| compound | symmetry | case | method | remark | ΔV_rel (q = -2, EF = EV) [Å3] | defect relaxation volume in charge state -2 at EF = E_CBM [Å3] | change in formation energy per unit tensile biaxial strain in the (001) plane for charge state -2 with the Fermi level at the valence band maximum [meV/%] | formation energy strain slope, uniaxial tension ∥ [100], q = -2, EF − E_VBM = 0 [meV/%] |
|---|---|---|---|---|---|---|---|---|
| monoclinic HfO2 | P21/c | Sc on Hf's site next to Y on Hf's site, in its lowest form at each charge | HSE | the pair may not be bound; not checked against measurements | 8.1 | 7.9 | -204 | -125 |